RPBE + dilute-defect thermodynamics with r2SCAN vibrations predicts that V$_\text{Si}$ in WSi$_{2}$ in No. 139 (remark: the same calculation in r2SCAN missed its lab check on diffusion in compounds; may not be converged with the cell's size) has a lg c$_{d}$ at thermal equilibrium, 400 °C, stoichiometric material, c$_{d}$ per lattice site of -12.3, a log10 of the equilibrium defect concentration per lattice site at 400 °C with 0.2 at.% excess Si of -17.3 and a log10 of the equilibrium defect concentration per lattice site at 400 °C with 0.2 at.% excess W of -2.9.